Computed values

PtAl2 (Fm-3m), Ir on Pt's site, rich limits set by the pure elements or spontaneous vacancies, ignoring other compounds | PBEsol on r2SCAN geometries (remark: not checked against measurements) | solution energy (Pt-rich, Ir from bulk Ir) 0.64 eV | solution energy (Al-rich, Ir from bulk Ir) -1.95 eV
amorphous Ga2O3, 19 O atoms (those within 4 Å of the defect) at an O vacancy holding one H (charge -1; as H on metal; the missing O was bonded to 3 Ga; nearest metals Ga at 1.6 Å, Ga at 1.9 Å, Ga at 2.1 Å, Ga at 3.2 Å and Ga at 3.4 Å) | DFT-r2SCAN (remark: not checked against measurements; a learned potential made the glass; metals trap two of the electrons; without the cell's charged background, about 0.2 eV higher per unit of positive charge) | mean initial-state O 1s binding-energy shift (relative to the same atoms without the defect) -0.07 eV
wurtzite GaN (P63mc), In_{Ga}-B_{Ga} pair, charge +1, C1 symmetry, atom: the defect's B, with 3 N as neighbours | DFT-r2SCAN | single-atom (Einstein) wavenumber (stiffest axis, with all other atoms held) 838 cm-1 | single-atom (Einstein) wavenumber (middle axis, with all other atoms held) 782 cm-1 | single-atom (Einstein) wavenumber (softest axis, with all other atoms held) 602 cm-1
a 6-atom Sb cluster on bare MgO(100), lowest form found, unreacted with the surface | rev-vdW-DF2 (remark: the same calculation in r2SCAN+rVV10 missed its lab check; the program warned about an electronic state) | energy to detach one atom as an isolated adatom 2.34 eV